Calculated properties

[ωB97M-V/SMD//B3LYP-D4 with no outer waters] [Ru(C5H7O2)(H2O)4]²⁺ complex in water, octahedral, doublet, ligand bound by 2 carbonyl O; ligand, in any protonation state: acetylacetonate: Wiberg bond order from Ru to the ligand's carbonyl O = 0.52, lowest Ru–OH2 Wiberg bond index = 0.30, max Wiberg BO for Ru–aqua bonds = 0.37